First-principles data

Formula; Theory; Result
P63/mmc Ta2GaC(0001) on R-3m RbNdS2(0001); r²SCAN+rVV10; "shortest interatomic distance across the interface 3.76 angstrom; potential step due to the interface dipole 2.29 eV"
Pm-3m LaSn3(110) on F-43m SiGe(110); r²SCAN+rVV10; "shortest interatomic distance across the interface 2.68 angstrom; potential step due to the interface dipole -0.84 eV"
antiperovskite Ti3AlC(110)/trigonal CaMg2Sb2(0001) interface; r²SCAN+rVV10; "shortest interatomic distance across the interface 2.74 angstrom; potential step due to the interface dipole 0.68 eV"
Pm-3m HfIr3(110) on R-3m KSmS2(10-14); r²SCAN+rVV10; "shortest interatomic distance across the interface 2.28 angstrom; potential step due to the interface dipole 1.27 eV"
tetragonal Sn(110)/hexagonal MoS2(0001) interface; r²SCAN+rVV10; "shortest interatomic distance across the interface 3.24 angstrom; potential step due to the interface dipole -0.41 eV"
P63/mmc ScTe(10-10) on P-1 HfZrO4(110) [baddeleyite (110)]; r²SCAN+rVV10; "shortest interatomic distance across the interface 2.03 angstrom; potential step due to the interface dipole 1.32 eV"
P-3m1 ZrTe2(0001) on P-3m1 La2O3(0001); r²SCAN+rVV10; "shortest interatomic distance across the interface 3.53 angstrom; potential step due to the interface dipole 0.03 eV"
B2 ErMg(100)/tetragonal AlInAs2(001) [zincblende (100)] interface; r²SCAN+rVV10; "shortest interatomic distance across the interface 2.67 angstrom; potential step due to the interface dipole -1.01 eV"
delafossite PtCoO2(0001)/trigonal GeO2(10-11) interface; r²SCAN+rVV10; shortest interatomic distance across the interface 1.99 angstrom
tetragonal TiAl3(101)/tetragonal HgCdTe2(001) [zincblende (100)] interface; r²SCAN+rVV10; "shortest interatomic distance across the interface 2.60 angstrom; potential step due to the interface dipole 0.10 eV"
orthorhombic Ag3Sn(100)/hexagonal MoTe2(0001) interface; r²SCAN+rVV10; "shortest interatomic distance across the interface 3.00 angstrom; potential step due to the interface dipole 0.30 eV"
hexagonal Ho(10-10)/cubic LaAlO3(110) interface; r²SCAN+rVV10; "shortest interatomic distance across the interface 2.22 angstrom; potential step due to the interface dipole 0.65 eV"
cubic V3Si(111)/hexagonal InGaO3(0001) interface; r²SCAN+rVV10; "shortest interatomic distance across the interface 1.80 angstrom; potential step due to the interface dipole -0.52 eV"
rutile IrO2(101)/hexagonal MoSe2(0001) interface; r²SCAN+rVV10; "shortest interatomic distance across the interface 2.70 angstrom; potential step due to the interface dipole 0.75 eV"
hexagonal TaB2(10-11)/rock-salt NiO(100) interface; r²SCAN+rVV10; "shortest interatomic distance across the interface 2.12 angstrom; potential step due to the interface dipole 0.33 eV"
orthorhombic Ta5B6(010)/rutile IrO2(110) interface; r²SCAN+rVV10; shortest interatomic distance across the interface 1.37 angstrom